Computed values

With DFT (r2SCAN), we obtain for Au1 In1 Ti1 [No. 216] (at 600 K) a lattice contribution to the thermal conductivity of 6.1 W/(m·K), a lattice contribution to thermal conductivity in the isotopically pure limit of 6.1 W/(m·K), a polycrystalline lattice thermal conductivity (100 nm grain size) of 3.3 W/(m·K), a phonon thermal diffusivity Dph of 3.1 mm²/s, a constant-volume heat capacity of 1.97 MJ/(m³ K) and a heat-capacity-weighted anharmonic linewidth (% of frequency) of 1.8.
With r²SCAN+rVV10, we obtain for KGaCl4 [Pnna] (at 300 K) a lattice contribution to the thermal conductivity of 0.50 W/(m·K), a lattice contribution to thermal conductivity in the isotopically pure limit of 0.50 W/(m·K), a polycrystalline lattice thermal conductivity (100 nm grain size) of 0.47 W/(m·K), a phonon thermal diffusivity Dph of 0.36 mm²/s, a constant-volume heat capacity of 1.39 MJ/(m³ K) and a heat-capacity-weighted anharmonic linewidth (% of frequency) of 7.6.
With DFT (r2SCAN), we obtain for rhombohedral NdOF (at 300 K) a lattice thermal conductivity along the a axis of 9.1 W/(m·K), a κL,b of 9.1 W/(m·K) and a lattice thermal conductivity along [001] of 5.8 W/(m·K).
With DFT (r2SCAN), we obtain for Al1 Cu1 S4 Zr1 [No. 74] (at 300 K) a lattice contribution to the thermal conductivity of 2.9 W/(m·K), a lattice contribution to thermal conductivity in the isotopically pure limit of 3.0 W/(m·K), a polycrystalline lattice thermal conductivity (100 nm grain size) of 1.9 W/(m·K), a phonon thermal diffusivity Dph of 1.5 mm²/s, a constant-volume heat capacity of 1.95 MJ/(m³ K) and a heat-capacity-weighted anharmonic linewidth (% of frequency) of 4.7.
With r²SCAN+U, we obtain for F5 Mg1 Ni1 [No. 14] (at 300 K) a lattice thermal conductivity along the a axis of 3.4 W/(m·K), a κL,b of 4.1 W/(m·K) and a lattice thermal conductivity along [001] of 2.8 W/(m·K).
Calculations on Ba2 Mg2 P3 [No. 12] (at 600 K) with r²SCAN+rVV10 yield a lattice thermal conductivity along the a axis of 1.3 W/(m·K), a κL,b of 2.0 W/(m·K) and a lattice thermal conductivity along [001] of 1.3 W/(m·K).
With r²SCAN+U, we obtain for Mg1 O2 V1 [No. 166] (at 300 K) a lattice thermal conductivity along the a axis of 30 W/(m·K), a κL,b of 30 W/(m·K) and a lattice thermal conductivity along [001] of 33 W/(m·K).
With r²SCAN+U, we obtain for F6 Fe1 Ge1 [No. 2] (at 300 K) a lattice thermal conductivity along the a axis of 4.1 W/(m·K), a κL,b of 4.1 W/(m·K) and a lattice thermal conductivity along [001] of 4.9 W/(m·K).